At the r2SCAN+rVV10 with HSE06 band edges level, the Hf(10-11)/ZnSe(110) interface (remark: this method failed a lab check: a barrier's change between two metals on one substrate) shows an electron barrier of 0.227 eV and a hole barrier of 2.11 eV.
According to HSE06 with r2SCAN's spin-orbit shift, a WSeS/W$_{0.25}$Mo$_{0.75}$Se$_2$ heterobilayer has a theoretical lower sheet's gap of 1.78 eV and a theoretical upper sheet's gap of 1.90 eV.
At the r2SCAN+rVV10 with HSE06 band edges level, P42/mmc PtS(110) on Fm-3m MnO(100) shows a valence offset (film less substrate) of 0.829 eV and a conduction offset (film less substrate) of -0.614 eV.
According to HSE06 with r2SCAN's spin-orbit shift, a MoSe$_2$/BiTeI heterobilayer has a theoretical lower sheet's gap of 1.17 eV and a theoretical upper sheet's gap of 1.79 eV.
At the DFT-r2SCAN level, AuZr on amorphous HfSiO4 (remark: a learned potential made the glass) shows a work function of the parted electrode of 3.51 eV and a unrelaxed work of separation of 1.85 J/m².
According to r2SCAN+rVV10 with HSE06 band edges, a RbDyS$_2$(10-14)/PbSe(110) junction (remark: 4f levels left out) has a valence offset (film less substrate) of -1.13 eV and a conduction offset (film less substrate) of 1.70 eV.
According to r2SCAN+rVV10, Mo(110) in contact with TiO$_2$(100) (rutile type) has a spacing of 1.36 Å.
At the r2SCAN+rVV10 with HSE06 band edges level, a BaZnF$_4$(010)/La$_2$O$_2$Te(103) junction shows a valence offset (film less substrate) of -5.30 eV and a conduction offset (film less substrate) of -0.748 eV.
According to r2SCAN+rVV10 with HSE06 band edges, a WSeS/PtTe$_2$ heterobilayer (remark: this method failed a lab check: barrier for holes) has a hole barrier from the lower sheet into the upper of 1.27 eV.
At the r2SCAN+rVV10 with HSE06 band edges level, a GaS/HfNCl heterobilayer (remark: this method failed a lab check: barrier for holes) shows a hole barrier from the lower sheet into the upper of -0.677 eV.
According to r2SCAN+rVV10, PbSe(110) on an InAs(110) substrate has a work of separation of 0.916 J/m², a shortest distance across of 2.71 Å and an interface dipole of -0.330 eV.
At the r2SCAN+rVV10 level, a ZrS$_2$/PtTeSe heterobilayer shows a binding energy of 14.5 meV/Å², a spacing of 3.32 Å and an interface dipole of 0.0632 eV.
At the HSE06 with r2SCAN's spin-orbit shift level, CH on BiOBr (remark: unreliable, as it has next to no gap) shows a theoretical lower sheet's gap of 3.08 eV and a theoretical upper sheet's gap of 4.32 eV.
According to r2SCAN+rVV10, Cu(100) on a BaCu$_2$S$_2$(100) substrate (remark: this method failed a lab check: work of separation) has a work of separation of 2.02 J/m².
At the HSE06+SOC level, the Mg$_{0.6875}$Zn$_{0.3125}$Se–Zn$_{0.625}$Mg$_{0.375}$S$_{0.0625}$Se$_{0.6875}$Te$_{0.25}$ heterointerface grown on Zn$_{0.625}$Mg$_{0.375}$S$_{0.0625}$Se$_{0.6875}$Te$_{0.25}$(001) shows an electron barrier from the first layer into the second of -0.116 eV, a hole barrier from the first layer into the second of -0.717 eV, a theoretical first layer's gap of 3.02 eV and a theoretical second layer's gap of 2.19 eV.
At the HSE06 with r2SCAN's spin-orbit shift level, a LaOCl/BiOI heterobilayer shows a theoretical lower sheet's gap of 2.01 eV and a theoretical upper sheet's gap of 5.90 eV.
According to r2SCAN+rVV10, Nb(110) on a SnO$_2$(100) substrate (remark: this method failed a lab check: work of separation) has a work of separation of 4.38 J/m².
At the r2SCAN+rVV10 with HSE06 band edges level, I41/amd YSi2(001) on Fm-3m Cs2PtCl6(110) (remark: this method failed a lab check: a barrier's change between two metals on one substrate) shows an electron barrier of 0.500 eV and a hole barrier of 2.65 eV.
At the DFT-r2SCAN level, a Nb$_3$Ba electrode on a-ZrO$_2$ (remark: a learned potential made the glass; this method failed a lab check: effective work function on HfO₂) shows an effective work function of 3.56 eV.
According to r2SCAN+rVV10, Ni$_2$B(110) on a VN(100) substrate has a work of separation of 2.77 J/m², a shortest distance across of 1.89 Å and a contact potential of 1.07 eV.
At the HSE06+SOC level, the Si–Ge$_{0.15625}$Si$_{0.84375}$ heterointerface grown on Si$_{0.25}$Ge$_{0.75}$(001) shows an electron barrier from the first layer into the second of 0.125 eV, a hole barrier from the first layer into the second of -0.0745 eV, a theoretical first layer's gap of 0.627 eV and a theoretical second layer's gap of 0.678 eV.
At the r2SCAN+rVV10 level, P-6m2 WN(10-12) on Fd-3m Ge(100) (remark: this method failed a lab check: work of separation) shows a work of separation of 2.70 J/m².
At the r2SCAN+rVV10 level, InAl$_3$P$_4$ (#215) shows a volume of 21.6 Å³/atom.
According to r2SCAN+rVV10 with HSE06 band edges, P63/mmc Zr(0001) on P63/mmc MoS2(0001) (remark: this method failed a lab check: a barrier's change between two metals on one substrate) has an electron barrier of 0.687 eV and a hole barrier of 0.759 eV.